DFT results

Within PET-OMAD-S (machine-learned potential), In4GaN2As3 [#8] is found to have a lowest optical-branch frequency at the BZ center (negative for an imaginary mode) of 35.85 cm-1.
B3AlAs4 [#38] was studied in PET-OMat-S (machine-learned potential), where its lowest optical-branch frequency at the BZ center (negative for an imaginary mode) equals 87.00 cm-1.